[hybrid DFT (HSE06)] Mg2Pd3Sn [P-3m1, no. 164] (remark: doubtful: it includes the strain energy of another functional's geometry): ΔHf = -0.86 eV per atom
[MACE-MPA-0 (machine-learned potential)] Ti3Cu [P4/mmm] (remark: without LO-TO splitting): highest optical phonon frequency at Γ = 230 1/cm
[hybrid DFT (HSE06)] ScNbP2 [R3m, no. 160]: average DOS within approximately ±0.2 eV of the Fermi level = 0.058 states/eV per atom
[DFT (r2SCAN)] Al4P3As [R3m], -1.5% biaxial strain in the (0001) plane: atomic volume = 20.6 Å3/atom
[DFT (PBEsol)] FePd2Cu [P4/mmm, no. 123], +0.75% uniaxial strain along [001]: lowest ω_opt(Γ) (< 0 if imaginary) = 108.7 1/cm
[HSE12] HgGaBr [P3m1, no. 156], on the lattice of HgGaCl: theoretical min. direct gap = 1.847 eV
[DFT (PBEsol)] cotunnite-type CaH2 [Pnma, no. 62]: shear modulus (VRH average) = 35.02 GPa, E_Hill = 85.24 GPa, Poisson's ratio νH in the Hill approximation = 0.217, polycrystalline longitudinal sound velocity = 6.892 km/s, S-wave velocity of the polycrystalline material = 4.144 km/s
[DFT (LDA)] Cu4As [I4/m, no. 87]: ΔHf = 0.07 eV per atom
[DFT (PBEsol)] La2NiP2 [I4/mmm]: lowest ω_opt(Γ) (< 0 if imaginary) = 56.66 1/cm
[r²SCAN+D3(BJ)-ATM] Mo4S5Se3 [Cm]: atomic volume = 19.2 Å3/atom
[DFT (r2SCAN)] MnCo2Bi [Immm, no. 71]: atomic volume = 14.4 Å3/atom
[DFT (r2SCAN)] CsI2 [C2/m], +1% biaxial strain in the (100) plane: cell parameter a = 7.382 Å, lattice parameter b = 7.448 Å, cell length c = 12.96 Å, density = 3.786 g/cm^3, mean distance to the closest neighbouring atom = 3.343 Å, min. Cs–1NN distance = 3.848 Å